According to transition-state theory on r2SCAN+rVV10, the reaction Si-O + H2 → Si-H + H-O of one molecule with one Si-O bond in amorphous SiO_x network with stoichiometry x = 1.75 (represented by Si₄₀O₇₀) (attack at the Si of one SiO4 unit, 1.63 Å bond picked for low final-state energy, leaving O shared by 2 Si with a bridging angle of 139°) (remark: not checked against measurements; the glass is a bond-switching model; no tunnelling or back reaction) has a log10 of the attempt frequency in s⁻¹ at 900 °C, including the zero-point energy factor of 9.6.
At the transition-state theory on r2SCAN+rVV10 level, the reaction Si-Si + H2 → Si-H + H-Si of one molecule with one Si-Si bond in Si-rich hydrogenated amorphous silicon nitride (a-SiN:H, 13 at.% H, Si₅₂N₅₆H₁₆ supercell) (attack on one representative Si center with 1 H, 2 N and 1 Si neighbors, breaking its 2.43 Å bond to Si with 3 N and 1 Si neighbors at 91°, 98° and 145° to that bond) (remark: not checked against measurements; the glass is a bond-switching model; other bonds change too; no tunnelling or back reaction) shows a log10 of the attempt frequency in s⁻¹ at 900 °C, including the zero-point energy factor of 11.1.
At the transition-state theory on r2SCAN+rVV10 level, the reaction Si-N + CH3OH → Si-OCH3 + H-N of one molecule with one Si-N bond in vitreous Si₂N₂O (attack at the Si of one SiN4 unit, 1.72 Å bond taken as typical, leaving N shared by 3 Si at 118° and 128° to this bond) (remark: not checked against measurements; a learned potential made the glass; other bonds change too; the attacked bond doesn't fully break; no tunnelling or back reaction) shows a log10 of the attempt frequency in s⁻¹ at 25 °C, including the zero-point energy factor of 15.1, an intrinsic rate constant at 400 °C with the molecule in place at the bond (log10 of the value in s⁻¹) of 9.0, a reaction rate per bond at 400 °C in equilibrium with a gas reservoir at 1 bar (log10 of the value in s⁻¹) of -22.9, a log10 of the attempt frequency in s⁻¹ at 400 °C, including the zero-point energy factor of 14.0, an intrinsic rate constant at 900 °C with the molecule in place at the bond (log10 of the value in s⁻¹) of 10.8 and a reaction rate per bond at 900 °C in equilibrium with a gas reservoir at 1 bar (log10 of the value in s⁻¹) of -12.0.
According to transition-state theory on r2SCAN+rVV10, the reaction Al-O + H2 → Al-H + H-O of one molecule with one Al-O bond in vitreous HfAl₂O₅ (one site chosen for a low-lying TS, d(Al–O) = 1.66 Å, ∠Al–O–Al = 139°, 4 O on the attacked Al, 2 Al on the leaving O) (remark: not checked against measurements; a learned potential made the glass; other bonds change too; the attacked bond doesn't fully break; no tunnelling or back reaction) has a log10 of the attempt frequency in s⁻¹ at 25 °C, including the zero-point energy factor of 11.5, a log10 of the attempt frequency in s⁻¹ at 400 °C, including the zero-point energy factor of 12.0 and a log10 of the attempt frequency in s⁻¹ at 900 °C, including the zero-point energy factor of 12.0.
According to transition-state theory on r2SCAN+rVV10, the reaction P=O + H2 → P(H)-OH of one molecule with one P=O bond in borophosphosilicate glass (Si₂₈B₆P₄O₇₅, B:P:Si = 3:2:14) (P=O site (1.45 Å, chosen for a low product energy): attacked P bonded to 4 O, the O of the double bond to 1 P) (remark: not checked against measurements; the glass is a bond-switching model; other bonds change too; no tunnelling or back reaction) has a log10 of the attempt frequency in s⁻¹ at 900 °C, including the zero-point energy factor of 12.1.
According to transition-state theory on r2SCAN+rVV10, the reaction Ge-O + CH3OH → Ge-OCH3 + H-O of one molecule with one Ge-O bond in vitreous GeO₂ (at a typical Ge–O–Ge linkage of 116°, breaking bond 1.76 Å, target Ge bonded to 4 O, leaving O to 2 Ge) (remark: not checked against measurements; a learned potential made the glass; the highest of 2 saddles; a higher saddle may lie on the way; no tunnelling or back reaction) has a log10 of the attempt frequency in s⁻¹ at 900 °C, including the zero-point energy factor of 13.4.
According to transition-state theory on r2SCAN+rVV10, the reaction Ga-O + H2S → Ga-SH + H-O of one molecule with one Ga-O bond in vitreous Ga₂O₃ (at a typical Ga–O–Ga linkage of 126°, breaking bond 1.85 Å, target Ga bonded to 5 O, leaving O to 2 Ga) (remark: not checked against measurements; a learned potential made the glass; other bonds change too; rough, as the saddle's unstable mode wasn't resolved; the attacked bond doesn't fully break; no tunnelling or back reaction) has a log10 of the attempt frequency in s⁻¹ at 25 °C, including the zero-point energy factor of 13.3, a log10 of the attempt frequency in s⁻¹ at 400 °C, including the zero-point energy factor of 13.0 and a log10 of the attempt frequency in s⁻¹ at 900 °C, including the zero-point energy factor of 12.9.
According to transition-state theory on r2SCAN+rVV10, the reaction B-O + H2 → B-H + H-O of one molecule with one B-O bond in borosilicate glass with four B to 15 Si (modelled as Si30B8O72) (at one 1.36 Å bond picked as typical, with the attacked B bonded to 3 O, and the leaving O to 1 B and 1 Si at an angle of 125° to the bond) (remark: not checked against measurements; the glass is a bond-switching model; the attacked bond doesn't fully break; no tunnelling or back reaction) has a log10 of the attempt frequency in s⁻¹ at 25 °C, including the zero-point energy factor of 8.5, an intrinsic rate constant at 400 °C with the molecule in place at the bond (log10 of the value in s⁻¹) of -7.5, a reaction rate per bond at 400 °C in equilibrium with a gas reservoir at 1 bar (log10 of the value in s⁻¹) of -9.6, a log10 of the attempt frequency in s⁻¹ at 400 °C, including the zero-point energy factor of 8.7, an intrinsic rate constant at 900 °C with the molecule in place at the bond (log10 of the value in s⁻¹) of -0.7 and a reaction rate per bond at 900 °C in equilibrium with a gas reservoir at 1 bar (log10 of the value in s⁻¹) of -2.8.
At the transition-state theory on r2SCAN+rVV10 level, the reaction Si-Si + HBr → Si-Br + H-Si of one molecule with one Si-Si bond in a-SiC:H (42 at.% H, Si₄₀C₄₄H₆₀) (at one 2.39 Å bond picked for a low transition state, for a low product and as typical, with the attacked Si bonded to 2 C and 2 Si, and the leaving Si to 1 H, 2 C and 1 Si at angles of 98°, 116° and 116° to the bond) (remark: not checked against measurements; the glass is a bond-switching model; no tunnelling or back reaction) shows a log10 of the attempt frequency in s⁻¹ at 900 °C, including the zero-point energy factor of 13.2.
At the transition-state theory on r2SCAN+rVV10 level, the reaction Si-Si + HCl → Si-Cl + H-Si of one molecule with one Si-Si bond in amorphous SiO_x network with stoichiometry x = 1.5 (represented by Si₄₄O₆₆) (single reaction site chosen for low ETS, 2.3 Å bond, first shell of attacked Si: 2 O and 2 Si, of leaving Si: 3 O and 1 Si, θ at the leaving atom = 107°, 108° and 116° relative to the bond) (remark: not checked against measurements; the glass is a bond-switching model; other bonds change too; no tunnelling or back reaction) shows a log10 of the attempt frequency in s⁻¹ at 25 °C, including the zero-point energy factor of 13.2, an intrinsic rate constant at 400 °C with the molecule in place at the bond (log10 of the value in s⁻¹) of 4.3, a reaction rate per bond at 400 °C in equilibrium with a gas reservoir at 1 bar (log10 of the value in s⁻¹) of 0.2, a log10 of the attempt frequency in s⁻¹ at 400 °C, including the zero-point energy factor of 12.8, an intrinsic rate constant at 900 °C with the molecule in place at the bond (log10 of the value in s⁻¹) of 7.8 and a reaction rate per bond at 900 °C in equilibrium with a gas reservoir at 1 bar (log10 of the value in s⁻¹) of 2.6.
According to transition-state theory on r2SCAN+rVV10, the reaction Hf-O + H2S → Hf-SH + H-O of one molecule with one Hf-O bond in vitreous HfO₂ (single site chosen for a low-energy TS and product: bond length 2.08 Å, Hf under attack bound to 6 O, departing O bound to 3 Hf with angles of 106° and 147° to that bond) (remark: not checked against measurements; a learned potential made the glass; other bonds change too; the highest of 2 saddles; the attacked bond doesn't fully break; a higher saddle may lie on the way; no tunnelling or back reaction) has a log10 of the attempt frequency in s⁻¹ at 25 °C, including the zero-point energy factor of 11.5, a log10 of the attempt frequency in s⁻¹ at 400 °C, including the zero-point energy factor of 12.4 and a log10 of the attempt frequency in s⁻¹ at 900 °C, including the zero-point energy factor of 12.7.
According to transition-state theory on r2SCAN+rVV10, the reaction Si-O + CH3OH → Si-OCH3 + H-O of one molecule with one Si-O bond in phosphorus-doped oxide (PSG) with 1 P per 8 Si (Si₃₂P₄O₇₄ cell) (at a typical Si–O–Si linkage of 131°, breaking bond 1.62 Å, target Si bonded to 4 O, leaving O to 2 Si) (remark: not checked against measurements; the glass is a bond-switching model; no tunnelling or back reaction) has a log10 of the attempt frequency in s⁻¹ at 25 °C, including the zero-point energy factor of 14.3, an intrinsic rate constant at 400 °C with the molecule in place at the bond (log10 of the value in s⁻¹) of -2.4, a reaction rate per bond at 400 °C in equilibrium with a gas reservoir at 1 bar (log10 of the value in s⁻¹) of -9.6, a log10 of the attempt frequency in s⁻¹ at 400 °C, including the zero-point energy factor of 13.5, an intrinsic rate constant at 900 °C with the molecule in place at the bond (log10 of the value in s⁻¹) of 4.1 and a reaction rate per bond at 900 °C in equilibrium with a gas reservoir at 1 bar (log10 of the value in s⁻¹) of -3.8.